{"compound": "CrPd5Te", "space_group": "P4/mmm", "method": "DFT (PBEsol)", "E_f [eV atom⁻¹]": -0.15}